Mn2S3 (space group R-3c), at 4.5 GPa
functional: mBEEF
density of states within about 0.2 eV of the Fermi level: 0.418 states/eV per atom
largest spin moment on one atom: 2.550 μB

triclinic MnZn₂WO₆ (space group #1), magnetic configuration: parallel
functional: r2SCAN
largest spin moment on one atom: 4.393 μB